{"formula": "monoclinic Tm(OH)3", "sg": "Cc", "xc": "HSE", "remark": "4f levels left out", "theoretical band gap Eg [eV]": 6.76}
{"formula": "hexagonal RbVF3", "sg": "P6_3/mmc", "xc": "r²SCAN+rVV10", "ΔHf [eV atom⁻¹]": -3.10}
{"formula": "hexagonal Al2SiCN2", "sg": "P6_3mc", "xc": "r²SCANh", "cell volume per atom [Å3/atom]": 10.3}
{"formula": "NiAs-type FeS", "sg": "P6_3/mmc", "xc": "r²SCAN", "net magnetization [μB per atom]": 0.00}
{"formula": "monoclinic GdCl2", "sg": "P2/c", "xc": "r²SCAN+rVV10", "ρ_calc [g/cm^3]": 4.80, "E_compound − E_competing phases [meV atom⁻¹]": 110, "cohesion energy [eV atom⁻¹]": 4.61, "total density of states (TDOS) at EF [per eV per atom]": 0.18}
{"formula": "trigonal HfNbGaC", "sg": "P3m1", "xc": "r²SCAN", "cell volume per atom [Å3/atom]": 15.2}
{"formula": "Ca4Nb2O9", "sg": "P3", "xc": "r²SCAN", "cell volume per atom [Å3/atom]": 13.3}
{"formula": "monoclinic ordered W0.5Mo0.5Cl3", "sg": "C2", "case": "transition: Curie", "xc": "r²SCAN linear response, Monte Carlo", "TC (linear response) [K]": 183}
{"formula": "tetragonal Co2VO6", "sg": "P4_2/mnm", "xc": "r²SCAN", "theoretical band gap Eg [eV]": 0.00}
{"formula": "monoclinic CrCl", "sg": "P2/c", "xc": "r²SCAN+U", "cell volume per atom [Å3/atom]": 21.4}
{"formula": "tetragonal Mn2ZnGa", "sg": "P4/mmm", "xc": "GGA-PBE", "net magnetization [μB per atom]": 1.34}
{"formula": "VNi4As2", "sg": "P42/mnm", "xc": "r²SCAN", "net magnetization [μB per atom]": 0.00}